First-principles data

formula & space group & case & functional & result \\
\hline
Ti3Se4(10-10) surface & P63/m & top layer Ti, then Se and, on the other side, top layer Se, then Se and Se & r²SCAN & mean surface energy 0.62 J/m²; mean tensile surface stress averaged over directions 0.1 N/m \\
perovskite barium zirconium trisulfide(010) surface & Pnma & top layer S, then Zr and, on the other side, top layer BaS, then S & r2SCAN+rVV10 & mean surface energy 0.75 J/m²; filled surface states above valence top 0.96 eV; mean tensile surface stress averaged over directions 0.9 N/m \\
Y4MnSe7 & Cm & (101) surface, ending in Se over Se, Se and Y and, on the other side, ending in Se over Se and Se & r2SCAN+rVV10 & mean surface energy 0.61 J/m²; mean tensile surface stress averaged over directions 0.8 N/m \\
RhSn4(10-11) surface & P3121 & top layer Sn, then 2 Sn and, on the other side, top layer 4 Sn, then Sn & r²SCAN & mean surface energy 0.66 J/m²; mean tensile surface stress averaged over directions 1.1 N/m \\
PbSnTe2(01-18) surface & R3m & top layer Te, then Pb and, on the other side, top layer Sn, then Te & r2SCAN+rVV10 & mean surface energy 0.36 J/m²; mean tensile surface stress averaged over directions 0.2 N/m \\
Ba2CuGe2O7(110) surface & P-421m & top layer Ba, then 2 O and, on the other side, top layer GeO, then 2 O & r²SCAN & mean surface energy 0.84 J/m²; empty surface states below conduction bottom 0.39 eV; mean tensile surface stress averaged over directions -0.3 N/m \\
Cu5Sc5O13 & P1 & (100) surface, ending in Cu over O and, on the other side, ending in O over Sc & r²SCAN & mean surface energy 1.28 J/m²; mean tensile surface stress averaged over directions 0.1 N/m \\
Ba2Mn3As2O2 & I4/mmm & (001) surface, ending in half a plane of Ba over MnO2 and, on the other side, ending in half a plane of Ba over As & r²SCAN & mean surface energy 0.86 J/m²; mean tensile surface stress averaged over directions 0.7 N/m \\
Hf6Co16Si7(111) surface & Fm-3m & top layer 3 Si, then Co and, on the other side, top layer Co, then 3 Co & r²SCAN & mean surface energy 2.55 J/m²; mean tensile surface stress averaged over directions 1.6 N/m \\
RuIr3O8(011) surface & Immm & top layer 2 O, then RuIr and, on the other side, top layer 2 O, then 2 Ir & r²SCAN & mean surface energy 2.20 J/m²; mean tensile surface stress averaged over directions 1.9 N/m \\
CuMnHfSe4(110) surface & Imma & top layer MnHfSe3.5 (out of MnHfSe4), then Cu and, on the other side, top layer 0.5 Se (out of MnHfSe4), then Cu & r²SCAN & mean surface energy 0.59 J/m²; mean tensile surface stress averaged over directions 0.7 N/m \\
Na3(HSO4)(SO4) & P21/c & (010) surface, ending in half a plane of Na over O & r²SCAN & mean surface energy 0.47 J/m²; filled surface states above valence top 0.33 eV; mean tensile surface stress averaged over directions -0.2 N/m \\
BaCu9Ge4(001) surface & I4/mcm & top layer Ba, then 2 Cu and, on the other side, top layer 2 Cu, then 2 Ge & r²SCAN & mean surface energy 1.08 J/m²; mean tensile surface stress averaged over directions 1.5 N/m \\
Mg3Ti2Al18(111) surface & Fd-3m & top layer Mg, then 3 Al and, on the other side, top layer 3 Al, then 3 Al and 6 Al & r²SCAN & mean surface energy 1.16 J/m²; mean tensile surface stress averaged over directions 1.8 N/m \\
Sc2MgSi2(100) surface & P4/mbm & top layer Mg, then Si and, on the other side, top layer Si, then Sc & r²SCAN & mean surface energy 1.52 J/m²; mean tensile surface stress averaged over directions 1.3 N/m \\
Ba3Sr3As2P4(10-11) surface & P-62m & top layer Sr, then Ba and, on the other side, top layer Ba, then P & r2SCAN+rVV10 & mean surface energy 0.82 J/m²; mean tensile surface stress averaged over directions 0.4 N/m \\
Sc4Mg3Ni(101) surface & P4/mmm & top layer Sc, then Sc and, on the other side, top layer Mg, then Ni & r²SCAN & mean surface energy 1.40 J/m²; mean tensile surface stress averaged over directions 1.0 N/m \\
Mg2Sn2AsP3(11-1) surface & C2 & top layer MgSnP2, then MgSnAsP and, on the other side, top layer MgSnAsP, then MgSnP2 & r2SCAN+rVV10 & mean surface energy 0.87 J/m²; empty surface states below conduction bottom 0.41 eV; mean tensile surface stress averaged over directions 0.5 N/m \\
Ag2BeGeS4(001) surface & I-4 & top layer half a layer of AgBe, then 2 S & r²SCAN & mean surface energy 0.63 J/m²; filled surface states above valence top 0.42 eV; mean tensile surface stress averaged over directions -0.5 N/m \\
ScRuGa & Imma & (110) surface, ending in RuGa over Sc and, on the other side, ending in Sc over RuGa & r²SCAN & mean surface energy 1.73 J/m²; mean tensile surface stress averaged over directions 1.7 N/m \\
Zr2Au2In(110) surface & P4/mbm & top layer 2 In, then Zr and, on the other side, top layer Zr, then Au & r²SCAN & mean surface energy 1.60 J/m²; mean tensile surface stress averaged over directions 1.8 N/m \\
Ag3TaTe4(111) surface & P-43m & top layer Ta, then 4 Te and, on the other side, top layer 3 Ag, then 4 Te & r2SCAN+rVV10 & mean surface energy 0.60 J/m²; mean tensile surface stress averaged over directions 0.2 N/m \\
SrIrSi2 & Cmcm & (010) surface, ending in half a plane of Sr over Ir and, on the other side, ending in half a plane of Sr over Si & r²SCAN & mean surface energy 1.36 J/m²; mean tensile surface stress averaged over directions 2.0 N/m \\
LaRuSi3(101) surface & I4mm & top layer La, then Si and, on the other side, top layer Si, then Si and Ru & r²SCAN & mean surface energy 1.53 J/m²; mean tensile surface stress averaged over directions 1.7 N/m \\
YMgGa(11-21) surface & P-62m & top layer MgGa, then Y and, on the other side, top layer 2 Ga, then 2 Y & r²SCAN & mean surface energy 1.20 J/m²; mean tensile surface stress averaged over directions 0.6 N/m \\
CuMn3(PO4)4 & Pm & (010) surface, ending in 2 O over Mn2P2O4 and, on the other side, ending in 2 O over CuMnP2O4 & r²SCAN & mean surface energy 0.42 J/m²; mean tensile surface stress averaged over directions -0.2 N/m \\
La5Cu5O13 & P4/m & (100) surface, ending in O over CuO and, on the other side, ending in O over La & r²SCAN & mean surface energy 1.18 J/m²; mean tensile surface stress averaged over directions 0.7 N/m \\
HfTa2P(001) surface & Cmcm & top layer HfP, then Ta and, on the other side, top layer Ta, then Ta & r²SCAN & mean surface energy 2.66 J/m²; mean tensile surface stress averaged over directions 2.8 N/m \\
Pd3Se2 & R32 & (11-20) surface, ending in half a plane of Pd over 2 Se and, on the other side, ending in half a plane of Pd over 2 Pd & r²SCAN & mean surface energy 0.80 J/m²; mean tensile surface stress averaged over directions 0.3 N/m \\
Ba4Nb3O12(0001) surface & P63mc & top layer Ba, then 3 O and Nb and, on the other side, top layer Ba, then 3 O & r²SCAN & mean surface energy 0.48 J/m²; mean tensile surface stress averaged over directions 0.2 N/m \\
Sr2YSbO6(01-12) surface & R-3 & top layer O, then 2 Sr and, on the other side, top layer 2 O, then YSb & r²SCAN & mean surface energy 1.20 J/m²; filled surface states above valence top 0.49 eV; empty surface states below conduction bottom 1.53 eV; mean tensile surface stress averaged over directions 1.2 N/m \\
Y3Mg3Ir2Ag(11-20) surface & P-62m & top layer Mg, then 2 Y and, on the other side, top layer 2 Mg, then Ir2Ag & r²SCAN & mean surface energy 1.12 J/m²; mean tensile surface stress averaged over directions 1.6 N/m \\